Simulation summary

Al4In2SeTe5 (Cm, no. 8)
functional: LDA
remark: doubtful: it includes the strain energy of another functional's geometry
energy of formation: -0.37 eV per atom

P5Sb (P2_1/m, no. 11)
functional: GGA-PBEsol
energy of formation: 0.07 eV per atom

Cr8C5P3 (C2)
functional: r²SCAN
energy of formation: 0.37 eV per atom

Ag7In3 (C2/m, no. 12)
functional: GAM
energy of formation: -0.05 eV per atom

C5N3Zr8 (R-3m, no. 166)
functional: GGA-PBEsol
energy of formation: -1.35 eV per atom

AsS2Y3 (P-3m1, no. 164)
functional: vdW-DF2
remark: doubtful: it includes the strain energy of another functional's geometry
energy of formation: -1.97 eV per atom

CoLaP2Pd (P4/nmm, no. 129)
functional: GGA-PBEsol
energy of formation: -1.14 eV per atom

AgCl3Rb (C2/c, no. 15)
functional: GGA-PBEsol
energy of formation: -1.06 eV per atom

Ti3ZnAl (Cmcm)
functional: LDA
remark: doubtful: it includes the strain energy of another functional's geometry
energy of formation: -0.27 eV per atom

Ni2PdPt3Si6 (Pmm2, no. 25)
functional: r²SCAN
energy of formation: -0.48 eV per atom

Mg2LaCd3 (Amm2)
functional: PET-OMat-S (machine-learned potential)
energy of formation: -0.18 eV per atom

HfNb2Ta2 (R-3m, no. 166)
functional: r²SCAN
energy of formation: 0.04 eV per atom

Se10Ta3V (Pm, no. 6)
functional: LDA
remark: doubtful: it includes the strain energy of another functional's geometry
energy of formation: -0.29 eV per atom

W5S7Se3 (Cm)
functional: HSE06+D3(BJ)
remark: doubtful: it includes the strain energy of another functional's geometry
energy of formation: -0.88 eV per atom

GaHfTiZn (I-4m2, no. 119)
functional: PET-OMAD-S (machine-learned potential)
energy of formation: -0.36 eV per atom

N2Sc2Zr (R-3m, no. 166)
functional: r2SCAN+SOC
remark: doubtful: it includes the strain energy of another functional's geometry
energy of formation: -1.69 eV per atom